Computed values

Task: estimate the r²SCAN result for orthorhombic AuSr2 (#58).
Answer: unscreened plasma energy of free electrons 3.19 eV, least unscreened plasma energy over polarisations 2.68 eV, lowest plasmon 3.69 eV, width of clear window above plasmon 0.19 eV, plasmonic quality −ε1/ε2 at 633 nm 0.93 and sunlight absorbed by an opaque piece 37 %

Q: What does r²SCAN give for rhombohedral MnZnN (#160)?
A: The unscreened plasma energy of free electrons is 3.24 eV, the lowest plasmon is 11.36 eV, the sunlight absorbed by an opaque piece is 52 %, the daylight through a 10 nm film is 29 % and the mean interband ε2 from 800 to 2500 nm is 21.

Task: estimate the r²SCAN result for orthorhombic Ga2PdMg (#63).
Answer: unscreened plasma energy of free electrons 6.26 eV, least unscreened plasma energy over polarisations 5.13 eV, lowest plasmon 14.72 eV, plasmonic quality −ε1/ε2 at 633 nm 0.72, sunlight absorbed by an opaque piece 30 % and daylight through a 10 nm film 28 %

Q: What does r²SCAN give for orthorhombic PtMo12Ge3 (#47)?
A: The unscreened plasma energy of free electrons is 3.82 eV, the least unscreened plasma energy over polarisations is 2.84 eV, the lowest plasmon is 23.47 eV, the plasmonic quality −ε1/ε2 at 633 nm is 0.01, the sunlight absorbed by an opaque piece is 35 % and the daylight through a 10 nm film is 12 %.